| crystal | case | functional | remark | result |
|---|---|---|---|---|
| pristine Cu(111) | tricarbonyl(trimethylenemethane)ruthenium adsorbed on a full inhibitor layer of ethanethiol (bound by EtSH → C2H5S* + ½ H2; 6.1 per nm²), less one molecule per cell,, 10 Pa gas pressure, 1.48 nm² cell | transition-state theory on optB88-vdW//r2SCAN+rVV10 | not checked against measurements; with estimated vibrations | log10 of the equilibrium fractional coverage by the intact molecule, ignoring reactions (250 °C) -7.8 |
| clean TiN(100) surface | WCl5 adsorbed on a full inhibitor layer of acetylacetone (enol) (bound by Hacac → C5H7O2* + ½ H2; 3.4 per nm²), less one molecule per cell,, 10 Pa gas pressure, 1.78 nm² cell | transition-state theory on rev-vdW-DF2//r2SCAN+rVV10 | not checked against measurements; with estimated vibrations | log10 of the equilibrium fractional coverage by the intact molecule, ignoring reactions (400 °C) 0.0 |
| pristine W(110) | TaCl5 adsorbed on a full inhibitor layer of butanethiol (bound by BuSH → C4H9* + S* + ½ H2; 2.7 per nm²), less one molecule per cell,, 10 Pa gas pressure, 1.48 nm² cell | transition-state theory on r2SCAN+rVV10 | not checked against measurements; with estimated vibrations | log10 of the equilibrium fractional coverage by the intact molecule, ignoring reactions (400 °C) 0.0 |
| Si0.5Ge0.5(100)-(2×1):H (1 H per dimer atom) | Ge2H6 adsorbed, 10 Pa gas pressure, 1.22 nm² cell | transition-state theory on rev-vdW-DF2//r2SCAN+rVV10 | not checked against measurements; one random arrangement of the alloy | log10 of the equilibrium fractional coverage by the intact molecule, ignoring reactions (250 °C) -9.3 |
| amorphous Si3N4 with 4.3 NH2 and 4.3 NH per nm² | (cyclopentadienyl)tris(dimethylamido)hafnium adsorbed on a full inhibitor layer of hexafluoroacetylacetone (enol) (bound by Hhfac + NH2* → C5HO2F6* + NH3; 1.7 per nm²), less one molecule per cell,, 1.16 nm² cell, gas at 10 Pa | transition-state theory on rev-vdW-DF2//r2SCAN+rVV10 | not checked against measurements; one patch of a glass that a learned potential made; the slab has a lower form; with estimated vibrations | log10 of the equilibrium fractional coverage by the intact molecule, ignoring reactions (250 °C) -6.8 |
| bare Ru(0001) | (cyclopentadienyl)tris(dimethylamido)hafnium adsorbed on a full inhibitor layer of benzenethiol (bound by PhSH → C6H5* + S* + ½ H2; 1.9 per nm²), less one molecule per cell,, 1.57 nm² cell, gas at 10 Pa | transition-state theory on r2SCAN+rVV10 | not checked against measurements; with estimated vibrations | log10 of the equilibrium fractional coverage by the intact molecule, ignoring reactions (250 °C) 0.0 |
| amorphous MoO3 with 4.1 OH per nm² (a model of molybdenum's native oxide) | MoO2Cl2 adsorbed, 1.46 nm² cell, gas at 10 Pa | transition-state theory on r2SCAN+rVV10 | not checked against measurements; one patch of a glass that a learned potential made | log10 of the equilibrium fractional coverage by the intact molecule, ignoring reactions (250 °C) -5.4 |
| amorphous SiO2 with 4.1 OH/nm² | tetrakis(dimethylamido)hafnium adsorbed on a full inhibitor layer of trimethoxy(phenyl)silane (bound by SiPh(OMe)3 + H* → SiC8H11O2* + CH4O; 2.1 per nm²), less one molecule per cell,, 10 Pa gas pressure, 1.45 nm² cell | transition-state theory on HSE06-D3(BJ)//r2SCAN+rVV10 | not checked against measurements; one patch of a glass that a learned potential made; the reference layer relaxed to a lower form; the slab has a lower form; with estimated vibrations | log10 of the equilibrium fractional coverage by the intact molecule, ignoring reactions (250 °C) -5.1 |
| bare Mo(110) | (diisopropylamino)silane adsorbed on a full inhibitor layer of (dimethylamino)trimethylsilane (bound by SiMe3(NMe2) → SiC5H14N* + ½ H2; 2.0 per nm²), less one molecule per cell,, 1.54 nm² cell, gas at 10 Pa | transition-state theory on rev-vdW-DF2//r2SCAN+rVV10 | not checked against measurements; with estimated vibrations | log10 of the equilibrium fractional coverage by the intact molecule, ignoring reactions (250 °C) 0.0 |
| model ruthenium native oxide, disordered RuO2 on Ru(0001), OH density 3.8 per nm² | H2 adsorbed, 10 Pa gas pressure, 1.57 nm² cell | transition-state theory on r2SCAN+rVV10 | not checked against measurements; one patch of a glass that a learned potential made | log10 of the equilibrium fractional coverage by the intact molecule, ignoring reactions (250 °C) -8.2 |
| hydroxylated monoclinic ZrO2(-111), with 4.5 bridging OH per nm², carrying the product of O-H* + Ru(EtCp)2 → O-Ru(EtCp)* + EtCpH | H2 adsorbed, 10 Pa gas pressure, 1.33 nm² cell | transition-state theory on optB88-vdW//r2SCAN+rVV10 | not checked against measurements; the precursor's own reaction is doubtful | log10 of the equilibrium fractional coverage by the intact molecule, ignoring reactions (250 °C) -10.0 |
| amorphous Al2O3 with 7.2 OH/nm² | dicarbonyl(methylcyclopentadienyl)(nitrosyl)molybdenum adsorbed on a full inhibitor layer of acetylacetone (enol) (bound by Hacac + OH* → C5H7O2* + H2O; 3.6 per nm²), less one molecule per cell,, 10 Pa gas pressure, 1.11 nm² cell | transition-state theory on r2SCAN+rVV10 | not checked against measurements; one patch of a glass that a learned potential made; the slab has a lower form; with estimated vibrations | log10 of the equilibrium fractional coverage by the intact molecule, ignoring reactions (250 °C) -8.4 |
| a-Si2N2O with NH2, OH and NH surface densities of 1.7, 3.4 and 3.4 nm⁻² | bis(ethylcyclopentadienyl)ruthenium adsorbed, 10 Pa gas pressure, 1.18 nm² cell | transition-state theory on r2SCAN+rVV10 | not checked against measurements; one patch of a glass that a learned potential made; the slab has a lower form | log10 of the equilibrium fractional coverage by the intact molecule, ignoring reactions (250 °C) -5.2 |
| amorphous HfO2 with 6.7 OH/nm² | tetrakis(dimethylamido)hafnium adsorbed on a full inhibitor layer of methanethiol (bound by MeSH + OH* → CH3S* + H2O; 3.3 per nm²), less one molecule per cell,, 10 Pa gas pressure, 1.19 nm² cell | transition-state theory on ωB97M-V//r2SCAN+rVV10 | not checked against measurements; one patch of a glass that a learned potential made; with estimated vibrations | log10 of the equilibrium fractional coverage by the intact molecule, ignoring reactions (250 °C) -3.3 |
| Cu2O(100) with 5.6 bridging OH/nm² (model of native copper oxide) | H2 adsorbed, 10 Pa gas pressure, 1.43 nm² cell | transition-state theory on HSE06-D3(BJ)//r2SCAN+rVV10 | not checked against measurements | log10 of the equilibrium fractional coverage by the intact molecule, ignoring reactions (250 °C) -6.9 |
| amorphous Ta2O5 with 4.7 OH per nm² | bis(acetylacetonato)dicarbonylruthenium adsorbed, 1.27 nm² cell, gas at 10 Pa | transition-state theory on rev-vdW-DF2//r2SCAN+rVV10 | not checked against measurements; crowded by its periodic images; one patch of a glass that a learned potential made; the slab has a lower form | log10 of the equilibrium fractional coverage by the intact molecule, ignoring reactions (250 °C) -3.8 |